Simulation summary

Within mBEEF, Pb2MgSn2Se5 (R-3m) (remark: doubtful: it includes the strain energy of another functional's geometry) is found to have a ΔHf of -0.56 eV per atom.